PBE predicts that Sr2MnO4 (space group I4/mmm) (+1.6% biaxial strain in the (001) plane) (remark: doubtful) has an average electron effective mass of 0.37 mₑ.